Simulation summary

Ru-on-Ru(0001) thermal ALD with the Ru(dmpd)2 half-cycle followed by the HCOOH half-cycle, doses: 10 Pa for 2 s then 100 Pa for 10 s, with 5 s purges, dmpd: 2,4-dimethylpentadienyl | a mean-field microkinetic model on optB88-vdW//rev-vdW-DF2 (worse than guessing on published processes) (remark: this model missed its lab check; the model has no sink for the precursor's carbon, so any that stays limits growth; self-limited growth, with solid C favoured) | net Ru gain per ALD cycle at a substrate temperature of 300 °C 0.35 atoms/nm²